First-principles data

| Compound | Symmetry | Method | Remark | Result |
|---|---|---|---|---|
| C4H8N2O2Te | P-1 | HSE06+D3 | doubtful | m_e* 3.17 mₑ |
| ordered Ti0.5Zr0.5SSe | C2/m | HSE06+D3(BJ) | - | calculated E_g (direct) 0.518 eV |